Simulation summary

- a-InGaZnO₄ (cooling rate 270 K/ps), Ga atom (bonded to 4 O at 1.81 to 1.93 Å), defect-free quenched configuration #6: r²SCAN (remark: such values missed their lab check; a learned potential made the glass) C_Q (e²qQ/h) of ⁷¹Ga 17.4 MHz, asymmetry parameter η of the electric field gradient tensor 0.64